Simulation summary

B3 AlP, Al-site Fe (Fe_Al), charge state 0, 5 unpaired spins | r2SCAN meta-GGA | Fe off-centering distance d_off: 0.00 Å